Calculated properties

r2SCAN+rVV10 gives KSn2Cl5 (space group I4/mcm) a net moment of 0.0 μB/atom.
r2SCAN+rVV10 gives Rb8Ge3S8 (space group Cm) a net moment of 0.0 μB/atom.
r2SCAN+rVV10 predicts that CaBe2Cl6 (space group Cm) has a net moment of 0.0 μB/atom.
r2SCAN+D4 predicts that demicheleite-(Br) (bismuth sulfide bromide) (space group No. 62) has a net moment of 0.0 μB/atom.
r2SCAN+rVV10 predicts that Li6PdPt2 (space group P6/mmm) has a net moment of 0.0 μB/atom.
r2SCAN+rVV10 predicts that SiO2 (silicon dioxide) (space group No. 12) has a net moment of 0.0 μB/atom.
r2SCAN gives SrPd2Zn2 (space group No. 139) a net moment of 0.0 μB/atom.
r2SCAN+rVV10 gives RbMg4Sb3 (space group No. 123) a net moment of 0.0 μB/atom.